{"compound": "HfN", "space_group": "F-43m", "method": "RPBE", "remark": "doubtful: it includes the strain energy of another functional's geometry", "E − E(P63/mmc) [meV per atom]": 193.7}
{"compound": "wurtzite BN", "method": "SevenNet-l3i5 (machine-learned potential)", "remark": "doubtful: it includes the strain energy of another functional's geometry", "E − E(P63/mmc) [meV per atom]": 77.86}
{"compound": "C", "space_group": "R-3m", "system": "started as R-3m (form 1)", "method": "optB86b-vdW", "E − E(P63/mmc) [meV per atom]": 5.65}
{"compound": "CuSe", "space_group": "Fm-3m", "method": "TPSS", "remark": "doubtful: it includes the strain energy of another functional's geometry", "E − E(P63/mmc) [meV per atom]": -1.56}